Simulation summary

| formula | case | theory | remark | result |
|---|---|---|---|---|
| (0001) surface of β-Si3N4 bearing 6.0 NH2 and 6.0 NH per square nanometer | band of the Si-N stretch of NH2 bonded to Si (mixed with the motion of the slab's own bonds; 4 modes per cell) at the reacting site before the step N-H* + SiMe3(NMe2) → N-SiMe2(NMe2)* + CH4, 1.5 nm² surface cell | r²SCAN+rVV10 | not checked against measurements | per-cell infrared absorption intensity for light polarized normal to the surface 86 km/mol |
| a-SiO2 (4.1 OH/nm²) | band of the O-H stretch of hydrogen-bonded OH bonded to Hf (one mode per cell) at the reacting site before the step O-H* + O-Hf(OH)3* → (O)2Hf(OH)2* + H2O (earlier: HfCl4 binds at O-H and loses Cl as HCl, then H2O replaces the grafted group's Cl with OH, releasing HCl (three times)), 1.5 nm² surface cell | DFT (PBEsol) | not checked against measurements; one small patch, and a learned potential made the glass; rough, from few k-points | in-plane infrared intensity Ix + Iy per cell 340 km/mol |
| adsorbate-free Si(001)-(2x1) | band of the rock of GeH2 bonded to Ge (mixed with the wag of H bonded to Ge and Si; rock of GeH2 bonded to two Ge; one mode per cell) at the reacting site after the step Ge2H6(g) → Ge2H5* + H* (at the two atoms of one dimer (bare Ge and bare Ge)), 2.4 nm² surface cell | rev-vdW-DF2 | not checked against measurements; the product may have lower forms | per-cell infrared absorption intensity for light polarized normal to the surface 0.2 km/mol |
| clean (-111) facet of m-HfO2 | band of the symmetric C-H stretch of CH3 bonded to Si (the higher in wavenumber of 2 such; 2 modes per cell) at the reacting site after the step SiMe3Cl → SiMe3* + Cl*, 1.3 nm² surface cell | DFT (PBEsol) | not checked against measurements; the product may have lower forms; rough, from few k-points | in-plane infrared intensity Ix + Iy per cell 18 km/mol |
| pristine Ru(0001) slab | band of the antisymmetric C-H stretch of CH3 bonded to three Ru (2 modes per cell) at the reacting site after the step SiMe3* → SiMe2* + Me* (earlier: SiMe3(NMe2) dissociates at its bond to NMe2), 1.0 nm² surface cell | DFT (PBEsol) | not checked against measurements; the product may have lower forms | per-cell infrared absorption intensity for light polarized normal to the surface 0.2 km/mol |
| a-InGaZnO4 (6.9 OH/nm²) | band of the O-H stretch of weakly hydrogen-bonded OH bonded to Ga and In (one mode per cell) at the reacting site before the step O-H* + O-Si(SiCl3)Cl2* → (O)2Si(SiCl3)Cl* + HCl (earlier: Si2Cl6 binds at O-H and loses Cl as HCl; SiCl3 = trichlorosilyl), 1.2 nm² surface cell | r²SCAN+rVV10 | not checked against measurements; one small patch, and a learned potential made the glass | per-cell infrared absorption intensity for light polarized normal to the surface 53 km/mol |
| bare Mo(110) | band of the bend of CH bonded to two C and Co (mixed with the C-C stretch of CH bonded to two C and Co; the highest in wavenumber of 6 such; 2 modes per cell) at the reacting site after the step CoCp(CO)2 → Co(C5H5)(CO)* + CO*, 1.1 nm² cell | r²SCAN+rVV10 | not checked against measurements; the product may have lower forms | per-cell infrared absorption intensity for light polarized normal to the surface 0.5 km/mol |
| clean germanium (100) surface with p(2×2) dimer buckling | band of the symmetric Si-C stretch of CH3 bonded to Si (one mode per cell) at the reacting site after the step SiMe3(NMe2) → SiMe3* + NMe2*, 1.3 nm² surface cell | DFT (PBEsol) | not checked against measurements; the product may have lower forms; rough, from few k-points | in-plane infrared intensity Ix + Iy per cell 17 km/mol |